DFT results

monoclinic-phase HfO$_{2}$($\bar{1}$11) without adsorbates, one impact of a neutral 50 eV Ar atom, incident along the normal, aimed at a point 0.1 Å from the middle of the widest gap between the top atoms, on a line that passes 0.30 Å from O 2.0 Å below the top and 1.78 Å from Hf 1.5 Å below the top, slab at 0 K, depths below the host's highest atom, negative above it / r2SCAN molecular dynamics (remark: one trajectory, not a mean) / distance of the incident particle from the nearest target atom 0.8 fs into the simulation 3.46 angstrom / distance of the incident particle from the nearest target atom 5 fs into the simulation 3.01 angstrom / distance of the incident particle from the nearest target atom 9.2 fs into the simulation 2.64 angstrom / distance of the incident particle from the nearest target atom 13.4 fs into the simulation 2.41 angstrom / distance of the incident particle from the nearest target atom 17.7 fs into the simulation 1.99 angstrom / distance of the incident particle from the nearest target atom 22.5 fs into the simulation 1.49 angstrom
Si(100)-(2×1), with one H on each dimer atom, one impact of a neutral 25 eV Ar atom, incident along the normal, on a line that passes 0.35 Å from H 1.4 Å above the top and 0.28 Å from Si at the top, slab at 0 K, depths below the host's highest atom, negative above it / r2SCAN molecular dynamics (remark: one trajectory, not a mean) / distance of the incident particle from the nearest target atom 34.7 fs into the simulation 1.63 angstrom / distance of the incident particle from the nearest target atom 56.9 fs into the simulation 2.47 angstrom / distance of the incident particle from the nearest target atom 116.4 fs into the simulation 2.98 angstrom / distance of the incident particle from the nearest target atom 182.6 fs into the simulation 2.55 angstrom / distance of the incident particle from the nearest target atom 291.3 fs into the simulation 2.87 angstrom / distance of the incident particle from the nearest target atom 353.5 fs into the simulation 3.27 angstrom
Pt(111) without adsorbates, one impact of a neutral 6.8 eV Xe atom, θ$_{i}$ = 45° from the normal, impact parameters b$_{1}$ = 1.30 Å and b$_{2}$ = 0.93 Å (both top-layer Pt), T$_{s}$ = 0 K, depth = 0 at the topmost host atom, negative above / r2SCAN molecular dynamics (remark: one trajectory, not a mean) / distance of the incident particle from the nearest target atom 128.1 fs into the simulation 2.20 angstrom / distance of the incident particle from the nearest target atom 134.1 fs into the simulation 2.24 angstrom / distance of the incident particle from the nearest target atom 193.7 fs into the simulation 2.84 angstrom / distance of the incident particle from the nearest target atom 250 fs into the simulation 3.27 angstrom / distance of the incident particle from the nearest target atom 305.7 fs into the simulation 4.08 angstrom / distance of the incident particle from the nearest target atom 361.9 fs into the simulation 4.71 angstrom
bare W(100), one impact of a neutral 25 eV He atom, incident along the normal, on a line that passes 1.08 Å from W at the top and 1.44 Å from W 1.5 Å below the top, slab at 0 K, depths below the host's highest atom, negative above it / r2SCAN molecular dynamics (remark: one trajectory, not a mean) / distance of the incident particle from the nearest target atom 39.8 fs into the simulation 3.81 angstrom